{"compound": "Sr3La4O9", "space_group": "R3, rhombohedral", "system": "neutral antisite strontium on the lanthanum sublattice (SrLa) (site 2 of 4), calculated in a cell of 32 atoms", "method": "PBEsol", "net spin magnetic moment per cell [μ_B]": 0.901, "max. atomic spin moment ms [μ_B]": 0.116}